[rev-vdW-DF2] Pt3S3Se2Te (Cm), indium-for-platinum substitution (next to 3 S, 1 Se and 2 Te), on 1 of 9 sublattice sites: DOS within ~0.4 eV of EF = 0.234 states/eV per atom
[DFT (PBE)] AsGaInN(11-20) surface (R3m), t_film = 3.7 Å: E_vac − E_VBM = 5.19 eV